DD-PBE0 + transition-state theory with r2SCAN prefactors gives H interstitial in amorphous InGaZnO4 (number of atoms: 168, sample index: 3) (remark: a learned potential made the glass; the activation energy is too high, to judge by measurements) a log10 D (cm²/s) at 100 °C, q = +1 of -22.8, a log10 D (cm²/s) at 200 °C, q = +1 of -18.3, a log10 D (cm²/s) at 300 °C, q = +1 of -15.3 and a log10 D (cm²/s) at 400 °C, q = +1 of -13.3.
r²SCAN predicts that an O atom (bonded to 3 In and 1 Zn; 3.52 Å from the defect) at interstitial H (charge -1; as H on metal; nearest metals In at 1.8 Å, Zn at 1.8 Å, In at 3.0 Å, Zn at 3.1 Å and Zn at 3.2 Å) in amorphous mixed oxide of indium, gallium and zinc in the atomic proportions 2:1:2 (remark: not checked against measurements; a learned potential made the glass; usually not the lowest form at this charge; without the cell's charged background, about 0.2 eV higher per unit of positive charge; with the core hole its sign may differ) has an initial-state ΔBE(O 1s) vs. the O mean in the defect-free film of -0.39 eV and an initial-state ΔBE(O 1s) vs. the same atom without the defect of 0.02 eV.
PBE0-D3(BJ)//ωB97X-D3(BJ) gives the reactant complex (RC) of the protolysis WO2Cl2(g) + HCOOH(g) → WO2(HCOO)Cl(g) + HCl(g) (singlet state) (remark: not checked against measurements) a 298 K enthalpy referenced to the isolated reactants of -61.5 kJ/mol.
r2SCAN+rVV10//rev-vdW-DF2 gives WH2(cyclo[CCHCHCHCH])Cp adsorbed on W(110) (remark: the same calculation in rev-vdW-DF2 missed its lab check) a formation energy w.r.t. W(s) + CH4(g) + H2(g) of 8.07 eV.
r²SCAN gives Zn at the Σ13 (510)[001] symmetric tilt grain boundary in bcc Mo (most stable site, one solute atom per 0.76 nm²) a r_min(Zn–Mo) measured from the solute of 2.55 angstrom, a Q_Bader(Zn solute) of -0.33 e and an atomic volume of the Zn solute (Voronoi) of 15.6 Å3.
RPBE on r2SCAN geometries gives glide on (111) with slip vector 1/6[11-2] in rhodium metal (Fm-3m) (3% tensile strain normal to the plane, including the work done against the constant normal stress) (remark: not checked against measurements) an unstable stacking energy, atoms relaxed only perpendicular to the fault plane of 336 mJ/m² and a GSFE at full slip (normal relaxation only) of 174 mJ/m².
r2SCAN+rVV10 gives hexafluorobutadiene adsorbed on fluorinated monoclinic HfO2(001), with 7.6 bridging F per nm² (molecular adsorbate, areal density 0.95 nm⁻²) (remark: not checked against measurements; one of several forms of this termination; the surface is metastable, as it has a lower form; at best metastable, as a reacted form is lower in r2SCAN+rVV10) an adsorption energy, negative when adsorption is favourable of -0.89 eV.
transition-state theory on rev-vdW-DF2//r2SCAN+rVV10 predicts that the reaction [C6H4N3]* + Mo(CO)6 → [C6H4N3]Mo(CO)5* + CO at a full inhibitor layer of benzotriazole (bound by benzotriazole + NH2* → C6H4N3* + NH3; 3.4 per nm²) on amorphous Si3N4 surface with 4.3 NH2 nm⁻² and 4.3 NH nm⁻² (1.16 nm² slab cell, gas phase at 10 Pa) (remark: not checked against measurements; its edge-sharing tetrahedra may be unusually reactive; one patch of a glass that a learned potential made; other bonds change too; the slab has a lower form; with estimated vibrations) has a lg(r_net / s⁻¹) per site, competing pathways excluded, T = 150 °C of -16.7, a lg(r_net / s⁻¹) per site, competing pathways excluded, T = 250 °C of -13.5 and a lg(r_net / s⁻¹) per site, competing pathways excluded, T = 350 °C of -11.4.
ωB97M(2)//PBE0-D3(BJ) gives the gas-phase reaction YCl2(OMe) → YCl2 + OMe (remark: not checked against measurements) a bond dissociation enthalpy at 298 K of 485.9 kJ/mol.
rev-vdW-DF2//r2SCAN+rVV10 predicts that the reaction Mo(CO)6 → Mo(CO)5* + CO* on bare cubic TaN(100), distorted (in-plane cell area 1.54 nm²) (remark: not checked against measurements; a structure isn't fully relaxed; its electronic state is in doubt; the ideal slab's distortion is peculiar to this cell) has a ΔEr for forming the adsorbed products from the non-interacting reactants of -2.44 eV.
r2SCAN-D4//PBE0-D3(BJ) gives the gas-phase reaction ScCp2(NHMe) → ScCp2 + NHMe (remark: not checked against measurements) a bond dissociation enthalpy at 298 K of 345.1 kJ/mol.
harmonic transition-state theory on RPBE//rev-vdW-DF2 gives the reaction NH3* + F* → NH2* + HF* on Al/Ir-terminated IrAl(110) a log10 of the reverse rate constant in s⁻¹ at 300 °C, per site at unit coverages of 9.4.
GGA-PBEsol gives the band of the torsion of CH3 bonded to N (3 modes per cell) at the reacting site before the step O-Hf(C5H5)(NMe2)2* → O-HfH(C5H5)(NMe2)* + MeN=CH2 (earlier: HfCp(NMe2)3 binds at O-H and loses NMe2 as HNMe2) on α-cristobalite SiO2(101) with 4.9 single silanols per nm² (1.6 nm² cell) (remark: such values missed their lab check in r2SCAN+rVV10; less sure, as it couples to atoms that were held) a harmonic band position averaged over modes with intensities as weights of 310 cm⁻¹.
GGA-PBEsol predicts that orthorhombic Pca2_1 ZrO2 with Y and Sc on 3.12% and 3.12% of the cation sites and compensating V_O on 1.56% of the O sites (fully relaxed, single Zr30YScO63 SQS) has a direction-averaged clamped-strain static permittivity of 26.1, a low-frequency dielectric constant along [100], the long axis, at constant strain of 22.3, an εb at fixed strain (static) of 28.0 and a clamped static relative permittivity along the polar axis c of 28.0.
HSE predicts that Ni on Ga's site in α-Ga2O3 (R-3c) (remark: less sure for a partly filled d or f shell; a charge may not be stable; the carriers may be the host's own; the host's gap may be too narrow; this method missed its lab check) has an ε(+3/+2) − Ev of 0.01 eV, an Ec − ε(+3/+2) of 4.63 eV, an ε(+2/+1) − Ev of 0.14 eV and an Ec − ε(+2/+1) of 4.50 eV.
r2SCAN-D4//ωB97X-D3(BJ) predicts that the gas-phase dissociative ionization e⁻ + TMCTS → C3H13O4Si4⁺ (SMILES C[SiH]1O[SiH]O[SiH](C)O[SiH](C)O1) (rearranged) + CH3 + 2 e⁻ (parent molecule: 2,4,6,8-tetramethylcyclotetrasiloxane) (remark: not checked against measurements) has a thermochemical threshold at 0 K of 9.42 eV.
ωB97M-V//ωB97X-D3(BJ) gives gaseous SnF2Cl2 (name: dichlorodifluorotin) an energy change of the cation on relaxation from the neutral geometry of -0.78 eV and an energy of the relaxed anion relative to the anion at the neutral geometry of -1.23 eV.
HISS gives a regular Zn-O bond near the interface of amorphous Al2O3 on amorphous In3GaZn2O8 (0.6 Å into the amorphous In3GaZn2O8 from interface 2, total charge 0, reaction: Zn-O + H2 → Zn-H + H-O) (remark: one path at one site in one model; may include a change elsewhere in the stack; not checked against measurements) a ΔETS vs. neutral site + H2(g) of 1.82 eV and an EFS relative to neutral site + H2(g) of 0.66 eV.
r²SCAN gives an In atom (neighbours O at 2.06, 2.10, 2.13 and 2.17 Å; H at 1.85 Å; nearest metal Ga at 3.10 Å; 1.85 Å from the defect) at an O vacancy holding one H (charge +1; as H on metal; the missing O was bonded to 2 In and 1 Zn; nearest metals In at 1.9 Å, In at 2.2 Å, Zn at 3.0 Å, Ga at 3.2 Å and In at 3.7 Å) in amorphous In-Ga-Zn oxide (In:Ga:Zn = 3:1:1) (remark: such values missed their lab check, which had only other elements; a learned potential made the glass; includes a lasting rearrangement of the glass) a C_Q (e²qQ/h) of ¹¹⁵In of 131 MHz and an asymmetry parameter of the nuclear quadrupole interaction of 0.82.
rev-vdW-DF2 predicts that an adlayer of OH on Si-terminated tetragonal WSi2(112) (1.24 nm² cell) (remark: the surface itself rearranges) has a work function at a coverage of 7.2 per nm² of 3.96 eV, an adsorbate Bader charge, averaged over the adlayer, at 7.2 adsorbates/nm² of -0.82 e, a work function at a coverage of 9.6 per nm² of 4.09 eV, an adsorbate Bader charge, averaged over the adlayer, at 9.6 adsorbates/nm² of -0.83 e, a work function at a coverage of 12.1 per nm² of 4.20 eV and an adsorbate Bader charge, averaged over the adlayer, at 12.1 adsorbates/nm² of -0.82 e.
binary-encounter-Bethe (BEB) theory on Hartree-Fock orbitals with an ωB97M-V threshold predicts that gaseous ZnH(vinyl) (name: hydrido(vinyl)zinc) (remark: not checked against measurements) has a total ionization cross section at an incident electron energy of 10 eV of 0.00166 Å², a total ionization cross section at an incident electron energy of 12 eV of 0.485 Å², a total ionization cross section at an incident electron energy of 15 eV of 1.51 Å², a total ionization cross section at an incident electron energy of 20 eV of 3.23 Å², a total ionization cross section at an incident electron energy of 30 eV of 5.65 Å² and a total ionization cross section at an incident electron energy of 50 eV of 7.62 Å².
r2SCAN-D4/SMD//B3LYP-D4 with 12 explicit outer waters predicts that the formation of the [Cu(C2H4NO2)(OH)]⁻ anion by H⁺ release from aqueous [Cu(C2H4NO2)(H2O)] (ligand, in any protonation state: glycinate) (remark: the same calculation in ωB97M-V/SMD missed its lab check; the method's mean absolute error on like measurements is 2.6 log units) has an acidity constant pK_a at 25 °C of 6.5.
GGA-PBEsol gives the Σ3(11-1)/(-1-15)[1-10] asymmetric tilt GB in diamond cubic Si (remark: not checked against measurements; a lower structure may exist) a GB energy of 0.618 J/m².
RPBE//rev-vdW-DF2 predicts that CH2NH adsorbed on the N/Ti-terminated TiN(100) surface (remark: the same calculation in rev-vdW-DF2 missed its lab check on binding energies) has a G_ads (harmonic), 10 Pa, 200 °C of 0.74 eV, a G_ads (harmonic), 10 Pa, 300 °C of 0.98 eV and a G_ads (harmonic), 10 Pa, 400 °C of 1.21 eV.